{"formula": "Y₂MgMnO₆", "sg": "C2/m, #12", "xc": "r2SCAN+U", "splitting between the top valence band and the next same-spin band [eV]": 0.15}
{"formula": "Nb₄ZnSi", "sg": "P4/mcc, #124", "xc": "r2SCAN", "average volume per atom [Å^3/atom]": 16.5}